Computed values

Mg2VRh5B2 in P4/mbm, no. 127, neutral Rh_V center, 40 atoms/cell by PBEsol+DMFT -> largest local d moment surviving at long times in the paramagnet 0.455 Bohr magnetons, highest instantaneous on-site magnetic moment of the d electrons 1.883 Bohr magnetons
Mg2Ga3AlO8 in R3m, no. 160, neutral V_O center (next to 2 Ga and 2 Mg), supercell size: 28 atoms, reference: pure elements by r2SCAN+rVV10 -> ΔEf 5.91 eV
YBi3Mo4N12 in C2, no. 5 by r2SCAN meta-GGA -> density 6.657 g/cm³, average distance from each atom to its closest neighbor 1.923 angstrom, lattice parameter along the a axis 10.88 angstrom, lattice parameter b 9.861 angstrom, c 6.186 angstrom, β (conventional cell) 107.7 °
pyroxene-type BiGaO3 by r2SCAN+SOC -> theoretical E_gap 2.25 eV
Y2Pt3CuGe4 in P-4m2, neutral Cu-on-Y antisite, 30-atom cell, from the pure elements by DFT (PBEsol) -> ΔEf 4.48 eV
Ti3CoS6 in R-3, no. 148, (11-20)-oriented surface, thickness t = 8.6 Å by r2SCAN meta-GGA (remark: doubtful) -> average distance from each atom to its closest neighbor 2.337 angstrom, film thickness (nucleus to nucleus) 8.521 angstrom, min. internuclear distance 2.289 angstrom
CuF3 in P6322, no. 182, neutral V_Cu center, 24 atoms/cell by DFT (PBEsol) (remark: doubtful: the cells may be in different spin or electronic states, so their differences needn't come from the stated change) -> total magnetic moment per cell 1 Bohr magnetons
beta1-K2UF6, (10-10)-oriented surface, thickness t = 22.7 Å by DFT (PBEsol) -> conduction band minimum below the vacuum level 2.70 eV